Q: What does PBEsol give for thorium diffusing along a symmetric Σ3 (112)[1-10] tilt boundary in FCC iridium (remark: the same calculation in r2SCAN missed its lab check)?
A: The activation energy including any defect formation (along [1-10]) is 2.84 eV, the activation energy including any defect formation (along [11-1]) is 3.67 eV, the activation energy in the easiest direction minus the bulk's is -0.54 eV and the activation energy in the easiest direction minus the bulk's, plus the segregation energy is -2.47 eV.

Q: What does detailed balance with unit sticking on rev-vdW-DF2 give for SiH3CH3 adsorbed on tetragonal MoSi2(110) with mixed Mo/Si termination (remark: this method missed its lab check on binding energies)?
A: The log10 of the desorption rate constant in s⁻¹ (200 °C) is 1.5, the log10 of the desorption rate constant in s⁻¹ (300 °C) is 4.0 and the log10 of the desorption rate constant in s⁻¹ (400 °C) is 5.7.